DFT results

FeB [I41/amd]; PBE; crystallographic density Dx: 6.91 g cm⁻³; energy above the convex hull of competing phases: -65 meV atom⁻¹; atomization energy per atom: 5.97 eV/atom; density of states at the Fermi level: 0.67 per eV per atom; vs observed: FeB (Pnma): density = 6.75 g/cm³
LiSrScF6 [C2, monoclinic]; r2SCAN; electronic part of the relative permittivity at the r²SCAN level: 2.16